Within RPBE//rev-vdW-DF2, the NHNH adsorbate on Pt(111) (remark: the same calculation in rev-vdW-DF2 missed its lab check on binding energies) is found to have a free energy of adsorption with harmonic vibrational contributions at 200 °C and 10 Pa of 0.69 eV, a free energy of adsorption with harmonic vibrational contributions at 300 °C and 10 Pa of 0.96 eV and a free energy of adsorption with harmonic vibrational contributions at 400 °C and 10 Pa of 1.22 eV.
the aqueous oxidation of the Si-Si bond of SiH-Si at a corner of a ten-atom cage cut from silicon and capped with H, as on a (111) face (a cluster model of silicon) by peracetic acid (etchant conc. 1 M, single-step oxidation, 3 added explicit H₂O) was studied in ωB97M-V/C-PCM//B3LYP-D4 (remark: this method missed its lab check; the change with temperature is unreliable), where its log10 of the Eyring rate constant per bond (s⁻¹) at 80 °C and 1 M etchant equals -9.3.
An H atom (neighbours Ga at 1.59 Å (which has 3 O), In at 2.36 Å (4 O); nearest O at 2.55 and 2.58 Å) at an O vacancy holding one H (charge +1; as H on metal; the missing O was bonded to 2 In, 1 Ga and 1 Zn; nearest metals Ga at 1.8 Å, Zn at 2.2 Å, In at 2.6 Å, In at 2.8 Å and Ga at 3.3 Å) in amorphous InGaZnO4 (cooled at 270 K/ps) was studied in LAK on r2SCAN geometries (remark: such values missed their lab check, which had only other elements; a learned potential made the glass), where its NQCC C_Q for ²H equals 0.069 MHz and its EFG tensor asymmetry equals 0.13.
BCl3 adsorbed on amorphous SiO2 with 4.1 Si-CH3 per nm² (coverage 0.69 per nm², intact) was studied in RPBE-D3//r2SCAN+rVV10 (remark: not checked against measurements; one small patch, and a learned potential made the glass; at best metastable, as a reacted form is lower in r2SCAN+rVV10), where its adsorption energy (negative if bound) equals -0.37 eV.